DFT results

When a neutral C vacancy (V_C) (site 2 of 5) in 15R-SiC (40-atom cell) is calculated with PBEsol, the mean outward shift of the defect site's first shell of neighbours is 0.033 Å and the largest shift of a host atom is 0.061 Å.